Computed values

We ran HSE06 on a sheet of Sn4GeS5Se5 (remark: doubtful) and found that its E_vac − E_VBM is 6.87 eV.

When the (010) Mg₅Rh₆Sn surface (#65) (d_slab = 6.6 Å) is calculated with vdW-DF-cx (remark: doubtful: it includes the strain energy of another functional's geometry), the specific surface energy is 1.95 J/m2.